DFT results

With DFT (r2SCAN), we obtain for substitutional Al on Ti sites at the (011) twin boundary of C54-TiSi2 (substituting on the most compressed Ti site, one solute atom per 1.13 nm², with a the shortest axis and c the longest) (remark: not checked against measurements) a segregation energy from substitutional solution in the TiSi2 bulk (negative when the solute is bound) of 0.10 eV.
Calculations on Sb substituting for Si at the coincidence interface of C54 TiSi2(001) with Ru(0001) (substituting on the most compressed Si site, one solute atom per 0.79 nm², matched at 1:3 surface cells, rotated by 29.9°, Ru strained by 2% and 1.4%, with a the shortest axis and c the longest) with DFT (r2SCAN) (remark: not checked against measurements; an idealized interface, with no sites tried inside the Ru) yield a segregation energy from substitutional solution in the TiSi2 bulk (negative when the solute is bound) of 0.37 eV.
With DFT (r2SCAN), we obtain for Cl substituting for Si at the coherent interface of C54 TiSi2(001) with O-terminated α-quartz SiO2(0001) (one solute atom per 0.59 nm², matched at 1:1 surface cells, rotated by 0.1°, SiO2 strained by -2.9% and -3.4%, with a the shortest axis and c the longest) (remark: not checked against measurements; an idealized interface, with no sites tried inside the SiO2) a solute segregation energy to the energetically preferred site from a substitutional site in bulk TiSi2 (negative if bound) of -2.13 eV.
Calculations on Ti substituting for Si at the coincidence interface of C54 TiSi2(001) with two sheets of graphene (substituting for Si 2.0 Å from the interface plane, one antisite atom per 0.59 nm², matched at 1:4 surface cells, rotated by 0.1°, graphene strained by -2.8% and -3.4%, with a the shortest axis and c the longest) with r2SCAN+rVV10 (remark: not checked against measurements; an idealized interface, with no sites tried inside the graphene) yield a segregation energy from substitutional solution in the TiSi2 bulk (negative when the solute is bound) of -1.84 eV.
With RPBE, we obtain for Cl substituting for Ti at the metastable form of the coincidence interface of C54 TiSi2(001) with N-terminated TiN(111) (one solute atom per 1.38 nm², matched at 7:19 surface cells, rotated by 4.2°, TiN strained by -3.1% and -3.6%, with a the shortest axis and c the longest) (remark: not checked against measurements; an idealized interface, with no sites tried inside the TiN; the clean interface may be only metastable; the solute relaxes over 1 Å off that site) a solute segregation energy to the energetically preferred site from a substitutional site in bulk TiSi2 (negative if bound) of -2.56 eV.
Calculations on Cl substituting for Si at the coincidence interface of C54 TiSi2(001) with Si-terminated 3C-SiC(111) (one solute atom in 0.59 nm², cells matched 3:7 at the surfaces, in-plane twist 10.7°, SiC strains 1.6% and 1%, abc setting ordered shortest to longest) with RPBE (remark: not checked against measurements; an idealized interface, with no sites tried inside the SiC) yield a solute segregation energy to the energetically preferred site from a substitutional site in bulk TiSi2 (negative if bound) of -1.21 eV.
Calculations on Ti substituting for Si at the metastable form of the coincidence interface of C54 TiSi2(001) with N-terminated wurtzite AlN(000-1) (substituting on the most compressed Si site, one antisite atom per 0.79 nm², matched at 4:9 surface cells, rotated by 0.1°, AlN strained by 2.5% and 1.9%, with a the shortest axis and c the longest) with DFT (r2SCAN) (remark: not checked against measurements; an idealized interface, with no sites tried inside the AlN; the clean interface may be only metastable) yield a segregation energy from substitutional solution in the TiSi2 bulk (negative when the solute is bound) of 0.35 eV.
Calculations on Ti substituting for Si at the coincidence interface of C54 TiSi2(001) with bcc Ta(110) (one antisite atom per 1.18 nm², matched at 6:15 surface cells, rotated by 10.7°, Ta strained by 1.6% and 0.2%, with a the shortest axis and c the longest) with DFT-PBEsol (remark: not checked against measurements; an idealized interface, with no sites tried inside the Ta) yield a solute segregation energy to the energetically preferred site from a substitutional site in bulk TiSi2 (negative if bound) of -1.85 eV.
Calculations on S substituting for Si at the coincidence interface of C54 TiSi2(001) with Ta-terminated WC-type TaN(0001) (one solute atom in 1.38 nm², cells matched 7:19 at the surfaces, in-plane twist 4.2°, TaN strains -1.2% and -1.8%, abc setting ordered shortest to longest) with DFT-PBEsol (remark: not checked against measurements; an idealized interface, with no sites tried inside the TaN) yield a solute segregation energy to the energetically preferred site from a substitutional site in bulk TiSi2 (negative if bound) of -1.19 eV.